Calculated properties

r2SCAN on HSE06 geometries predicts that the silicon vacancy neighboring a substitutional phosphorus impurity at the silicon site in zinc blende Si0.5Ge0.5 in F-43m (an ordered alloy, charge 0, spin 1/2, about C1 symmetry, nucleus: Ge with 3 Si at 2.42 to 2.50 Å, 3.64 Å from the atom with the most spin) (remark: the ground state is unsure) has a net spin within the atom's Voronoi cell of 0.055 electrons. HISS predicts that interstitial H next to interstitial N in monoclinic HfO2 in P21/c (net spin 1 μB at charge +1 and 0 μB at charge 0, in a metastable form at charge +1) (remark: one charge is never the lowest (negative U); such values missed their lab check) has a PL band width W(0 K) for electron capture by the +1 state of 0.52 eV. PBEsol ΔSCF on r2SCAN+rVV10 geometries gives a Cl atom (in C2H5Cl3Mo; bonded to Mo; accepting an H bond from O) of the adsorbed product of the step O-MoCl4* + BEt3 → O-MoEtCl3* + BEt2Cl (earlier: MoCl5 binds at O-H and loses Cl as HCl) on hydroxylated α-cristobalite SiO2(101) (single silanols, 4.9 OH/nm²) (coverage 0.61 per nm²) (remark: not checked against measurements; the product may have lower forms) a Cl 2p3/2 core-level shift (CLS) from the line of Cl bound to H in gas-phase HCl of -2.16 eV. r²SCAN gives amorphous oxide of indium, tin and zinc, metal atomic ratio 1:1:1 (remark: a learned potential made the glass; not checked against measurements) an O coordination number (average) of 3.51. HSE06 (partly with r2SCAN force constants) + T-matrix and Boltzmann transport gives a substitutional iridium impurity at the silicon site in 3C-SiC (charge +1, no free-carrier scattering, 1e20 defects/cm³) (remark: the same calculation in r2SCAN missed its lab check on dopants that give free carriers; the defect's scattering is probably a little low; from a small supercell, whose images affect the defect strongly) a lattice contribution to the thermal conductivity at 200 K of 211 W/(m K), a lattice contribution to the thermal conductivity at 400 K of 152 W/(m K) and a lattice contribution to the thermal conductivity at 600 K of 116 W/(m K). r²SCAN gives an In atom (bonded to 5 O; to 6 O without the defect; 2.69 Å from the defect) at an O vacancy holding one H (charge +1; as H on metal; the missing O was bonded to 3 In and 1 Zn; nearest metals Zn at 2.0 Å, In at 2.1 Å, In at 2.2 Å, In at 2.7 Å and Zn at 2.8 Å) in amorphous In-Zn oxide (In:Zn = 1:3) (remark: not checked against measurements; a learned potential made the glass; without the cell's charged background, about 0.2 eV higher per unit of positive charge; with the core hole its sign may differ) an initial-state contribution to the In 1s binding energy shift from the average over In atoms in the defect-free film of 0.05 eV and a defect-induced initial-state shift in the In 1s binding energy of the same atom of -0.01 eV. r²SCAN gives the 99 O atoms in non-crystalline In–Ga–Zn oxide with [In]:[Ga]:[Zn] = 2:1:1 (defect-free, quenched sample 4) (remark: not checked against measurements; a learned potential made the glass) a mean initial-state O 1s BE shift from the all-site mean for the 4 sites with 1 In, 1 Ga and 1 Zn nearest neighbours of -0.28 eV and a mean initial-state O 1s BE shift from the all-site mean for the 5 sites with 1 In, 1 Ga and 2 Zn nearest neighbours of 0.22 eV. HSE06 on r2SCAN geometries predicts that an O atom (bonded to 2 Ga and 2 Zn; 3.17 Å from the defect) at an O vacancy holding one H (charge -1; as H on metal; the missing O was bonded to 1 In and 3 Ga; nearest metals Ga at 2.0 Å, Ga at 2.2 Å, Ga at 2.5 Å, In at 2.5 Å and In at 2.9 Å) in amorphous-phase InGaZnO4 (remark: such values missed their lab check; a learned potential made the glass; metals trap two of the electrons, and in HSE06 such forms are almost never as stable as charge +1) has a ¹⁷O C_Q of -4.32 MHz. r²SCAN gives an unsaturated bond on a Si atom bonded to three O atoms, close to the interface of SiO2 on Si0.5Ge0.5(001) strained to match Si (3.6 Å into the amorphous SiO2 from interface 2, total charge 0, reaction: Si• + H2 → Si-H + H) (remark: one path at one site in one model; only H's modes are counted; the same calculation in HSE06 missed its lab check) a ZPE correction to the forward barrier (H) of -0.119 eV, a ZPE correction to the forward barrier (D) of -0.084 eV, a zero-point vibrational energy correction to the reverse activation barrier, ordinary hydrogen (¹H) of -0.062 eV, a zero-point vibrational energy correction to the reverse activation barrier, deuterium isotope of -0.044 eV, a reaction-energy shift from zero-point motion for ¹H of -0.057 eV and a change in reaction energy due to zero-point energy, deuterated of -0.040 eV. r²SCAN predicts that an O atom (bonded to 1 In and 3 Zn at 1.90 to 2.30 Å) in a-InZnO (In:Zn = 1:5) (defect-free, quenched sample 1) (remark: such values missed their lab check; a learned potential made the glass) has a ¹⁷O C_Q of -2.03 MHz and an electric field gradient asymmetry parameter of 0.18. r2SCAN+rVV10 gives the reaction O-H* + SiMe2(NMe2)2 → O-SiMe2(NMe2)* + HNMe2 (SiMe2(NMe2)2 = bis(dimethylamino)dimethylsilane) on a-Al2O3 (7.2 OH/nm²) (1.11 nm² cell) (remark: one patch of a glass that a learned potential made; the slab has a lower form) a H–N separation at the saddle point for the bond that forms of 1.19 angstrom, a Si–O separation at the saddle point for the bond that forms of 2.71 angstrom, a d_TS(O–H) of the bond cleaved in the reaction of 1.28 angstrom, a d_TS(Si–N) of the bond cleaved in the reaction of 1.84 angstrom, a lower bound on the saddle-point imaginary frequency of 202 1/cm and a ZPE correction to E_TS (reference: separated reactants) of 0.06 eV. rev-vdW-DF2 predicts that an ordered monolayer of the thiol C12H10S (R-SH → RS* + H*, R = biphenyl-4-yl, H* on a surface anion) on TiO2 (anatase, (101) surface, no adsorbates) (2.58 molecules per nm², 1 per cell) (remark: this kind of calculation missed its lab check; such tilts were far too large) has a tail-group tilt (from surface normal) of 58 deg. PBEsol on r2SCAN+rVV10 geometries predicts that a short-circuited RhAl(001)/Al0.67Sc0.33N(0001)/RhAl(001) capacitor with a wurtzite film and Rh-terminated electrodes (8 cation planes thick, ordered alloy with zigzag chains of the rarer cation, CsCl-type RhAl strained to fit the film, abrupt single-domain model) (remark: the same calculation in HSE06 missed its lab check; the electrode is strained by up to 5.3%) has a Φ_n (P pointing away from the interface) of 1.55 eV, a φ_Bn at the interface where P points from the film into the electrode of 0.70 eV, a hole Schottky barrier height with polarization pointing away from the interface of 1.01 eV and a hole injection barrier at the electrode to which the polarization points of 1.86 eV. r²SCAN gives an O atom (of a hydroxyl; neighbours In at 2.17 Å (which has 6 O), Ga at 2.17 Å (6 O), In at 2.34 Å (5 O); H at 0.979 Å; 0.98 Å from the defect) at an O vacancy holding two H (charge +2; as one H on metal and a hydroxyl; the missing O was bonded to 3 In; nearest metals In at 1.8 Å, In at 2.2 Å, In at 2.3 Å, In at 3.7 Å and In at 3.7 Å) in a-InGaO (In:Ga = 3:1) (remark: not checked against measurements; a learned potential made the glass; without the cell's charged background, about 0.2 eV higher per unit of positive charge; with the core hole its sign may differ) an initial-state contribution to the O 1s binding energy shift from the average over O atoms in the defect-free film of 0.91 eV and a defect-induced initial-state shift in the O 1s binding energy of the same atom of 1.59 eV. HISS + transition-state theory with r2SCAN prefactors predicts that H interstitial in amorphous In-Ga-Zn-O (In:Ga:Zn = 4:2:3) (168-atom sample no. 3) (remark: a learned potential made the glass; the activation energy is too high, to judge by measurements; corrected for the glass's own relaxation) has an E_a from an Arrhenius fit of the defect diffusivity over 100–400 °C, charge state +1 of 1.41 eV and an Arrhenius pre-exponential of the diffusivity as log10(D_0 in cm²/s), q = +1, T = 100–400 °C of -0.9. PBE0-D3(BJ) predicts that gaseous BiMe2(NH2) has a shortest Bi-C bond length (center to ligand) of 2.240 angstrom, a maximum Bi-C distance between the central atom and its ligands of 2.255 angstrom, a d_Bi-N (central atom-ligand bond) of 2.149 angstrom, a central Bi atomic charge from intrinsic atomic orbitals of 0.88 e and a QTAIM atomic charge q(Bi) at the central atom of 1.13 e.